compound  system  functional  remark  isotropic ¹¹⁵In hyperfine coupling [MHz]  principal ¹¹⁵In hyperfine value (smallest in size) [MHz]  principal ¹¹⁵In hyperfine value (middle in size) [MHz]  principal ¹¹⁵In hyperfine value (largest in size) [MHz]
low-density a-InGaZnO4 (ρ = 5.24 g/cm³)  In atom (neighbours O at 2.04, 2.11, 2.13, 2.27 and 2.35 Å; nearest metal Zn at 2.83 Å; 4.79 Å from the defect) at an O vacancy (charge +1; the missing O was bonded to 2 Ga and 2 Zn; nearest metals Ga at 1.7 Å, Zn at 2.1 Å, Zn at 2.3 Å, Ga at 2.6 Å and Zn at 3.5 Å)  HSE06 on r²SCAN geometries  not checked against measurements; a learned potential made the glass; the structure isn't a minimum in HSE06; this method's Ga and In couplings were 30 to 70% too small in two measured radicals; the isotropic part lacks core polarization; this form is never the stable one in HSE06  77.2  75.9  76.0  79.9
amorphous In-Ga oxide (In:Ga = 1:2)  In atom (neighbours O at 2.12, 2.12, 2.13, 2.17, 2.39 and 2.47 Å; nearest metal Ga at 3.19 Å; 4.44 Å from the defect) at an O vacancy (charge +1; the missing O was bonded to 3 Ga; nearest metals Ga at 1.6 Å, Ga at 1.9 Å, Ga at 2.2 Å, In at 3.2 Å and Ga at 3.7 Å)  HSE06 on r²SCAN geometries  not checked against measurements; a learned potential made the glass; this method's Ga and In couplings were 30 to 70% too small in two measured radicals; the isotropic part lacks core polarization; this form is never the stable one in HSE06  143  139  139  151
amorphous In-Ga-Zn oxide (In:Ga:Zn = 5:1:6)  In atom (neighbours O at 2.05, 2.07 and 2.12 Å; nearest metal Zn at 2.73 Å; 1.63 Å from the defect) with the most spin in its sphere at an O vacancy (charge +1; the missing O was bonded to 1 In and 3 Zn; nearest metals In at 1.6 Å, Zn at 2.0 Å, Zn at 2.2 Å, Zn at 2.6 Å and Zn at 3.0 Å)  LAK on r²SCAN geometries  not checked against measurements; a learned potential made the glass; the isotropic part lacks core polarization; this form is never the stable one in HSE06  2815  2713  2719  3012
a-InGaZnO (In:Ga:Zn = 1:1:2)  In atom (neighbours O at 2.10, 2.16, 2.18, 2.19, 2.20 and 2.34 Å; nearest metal Zn at 3.11 Å; 3.91 Å from the defect) at interstitial H (charge 0; as H on metal; nearest metals Zn at 1.7 Å, In at 1.8 Å, Zn at 2.7 Å, Ga at 3.3 Å and In at 3.4 Å)  LAK on r²SCAN geometries  a learned potential made the glass; the structure isn't a minimum in HSE06; the isotropic part lacks core polarization; this form is never the stable one in HSE06  -112  -110  -112  -114
a-InGaZnO (In:Ga:Zn = 1:2:1)  In atom (neighbours O at 2.06, 2.09, 2.17, 2.19 and 2.24 Å; nearest metal Ga at 2.71 Å; 4.98 Å from the defect) at an O vacancy (charge +1; the missing O was bonded to 1 Ga and 3 Zn; nearest metals Zn at 1.8 Å, Zn at 1.8 Å, Zn at 2.1 Å, Ga at 2.7 Å and In at 3.5 Å)  HSE06 on r²SCAN geometries  not checked against measurements; a learned potential made the glass; it may ionize in a larger cell; this method's Ga and In couplings were 30 to 70% too small in two measured radicals; the isotropic part lacks core polarization; this form is never the stable one in HSE06  123  121  122  126
a-InGaZnO (In:Ga:Zn = 3:1:2)  In atom (neighbours O at 2.13, 2.13, 2.20, 2.24, 2.25 and 2.26 Å; nearest metal Zn at 2.92 Å; 3.12 Å from the defect) at interstitial H (charge 0; as H on metal; nearest metals In at 2.4 Å, Zn at 2.7 Å, Zn at 2.8 Å, Zn at 3.0 Å and In at 3.1 Å)  r2SCAN meta-GGA  a learned potential made the glass; the structure isn't a minimum in HSE06; this method's Ga and In couplings were 30 to 70% too small in two measured radicals; the isotropic part lacks core polarization; this form is never the stable one in HSE06  -29.0  -28.3  -28.8  -29.7
amorphous In-Ga-Zn oxide (In:Ga:Zn = 2:1:3)  In atom (neighbours O at 2.08, 2.15, 2.23 and 2.43 Å; H at 2.02 Å; nearest metal Zn at 3.04 Å; 2.02 Å from the defect) at an O vacancy holding one H (charge 0; as H on metal; the missing O was bonded to 2 In and 1 Zn; nearest metals Zn at 1.8 Å, In at 2.1 Å, In at 2.3 Å, In at 3.4 Å and Zn at 3.4 Å)  r2SCAN meta-GGA  not checked against measurements; a learned potential made the glass; it may ionize in a larger cell; this method's Ga and In couplings were 30 to 70% too small in two measured radicals; the isotropic part lacks core polarization; this form is never the stable one in HSE06  1674  1629  1630  1762
amorphous In-Ga-Zn oxide (In:Ga:Zn = 4:1:1)  In atom (neighbours O at 2.10, 2.12, 2.12, 2.26 and 2.32 Å; nearest metal In at 3.17 Å; 2.23 Å from the defect) with the most spin in its sphere at an O vacancy (charge +1; the missing O was bonded to 4 In; nearest metals In at 2.2 Å, In at 2.2 Å, In at 2.3 Å, In at 2.7 Å and In at 3.8 Å)  r2SCAN meta-GGA  not checked against measurements; a learned potential made the glass; it may ionize in a larger cell; this method's Ga and In couplings were 30 to 70% too small in two measured radicals; the isotropic part lacks core polarization; this form is never the stable one in HSE06  1579  1542  1546  1648
amorphous In-Ga-Zn oxide (In:Ga:Zn = 1:4:1)  In atom (neighbours O at 2.10, 2.10, 2.12, 2.14 and 2.17 Å; nearest metal Ga at 3.26 Å; 4.43 Å from the defect) at an O vacancy (charge +1; the missing O was bonded to 3 Ga and 1 Zn; nearest metals Ga at 1.7 Å, Ga at 2.0 Å, Ga at 2.4 Å, Zn at 2.6 Å and Ga at 3.6 Å)  HSE06 on r²SCAN geometries  not checked against measurements; a learned potential made the glass; this method's Ga and In couplings were 30 to 70% too small in two measured radicals; the isotropic part lacks core polarization; this form is never the stable one in HSE06  90.0  88.0  88.0  93.0
amorphous In-Ga-Zn oxide (In:Ga:Zn = 3:1:1)  In atom (neighbours O at 2.12, 2.13, 2.19, 2.22 and 2.26 Å; nearest metal Ga at 2.98 Å; 2.14 Å from the defect) at an O vacancy (charge +1; the missing O was bonded to 3 In; nearest metals In at 2.1 Å, In at 2.1 Å, In at 2.1 Å, Ga at 3.5 Å and In at 3.8 Å)  HSE06 on r²SCAN geometries  not checked against measurements; a learned potential made the glass; this method's Ga and In couplings were 30 to 70% too small in two measured radicals; the isotropic part lacks core polarization; this form is never the stable one in HSE06  783  751  754  845
amorphous In-Ga-O with In:Ga = 1:5  In atom (neighbours O at 2.07, 2.12, 2.16, 2.26, 2.29 and 2.52 Å; nearest metal Ga at 2.90 Å; 4.47 Å from the defect) at an O vacancy (charge +1; the missing O was bonded to 3 Ga; nearest metals Ga at 1.6 Å, Ga at 1.8 Å, Ga at 2.1 Å, Ga at 3.2 Å and Ga at 3.9 Å)  LAK on r²SCAN geometries  not checked against measurements; a learned potential made the glass; the isotropic part lacks core polarization; this form is never the stable one in HSE06  35.6  33.5  34.2  39.2